First-principles data

| Crystal | Space group | Theory | Magnetic moment [μB/atom] |
|---|---|---|---|
| tetradymite-type Bi₂Te₂Se | - | rVV10 | 0.00 |
| V6TcSi | Pm-3 | r2SCAN | 0.00 |
| Mg₂InB₃ | P-6m2 | r2SCAN | 0.00 |
| LaOsN₂ | P4/mmm | r2SCAN | 0.00 |